First-principles data

K–Rb pair (neutral atoms, isolated), lowest electronic state found, spin-unrestricted
functional: scalar-relativistic r²SCAN
expectation value of S² (0.25 Å apart): 0.00
expectation value of S² (0.3 Å apart): 0.00
expectation value of S² (0.35 Å apart): 0.00
expectation value of S² (0.4 Å apart): 2.00
expectation value of S² (0.45 Å apart): 0.00
expectation value of S² (0.5 Å apart): 0.00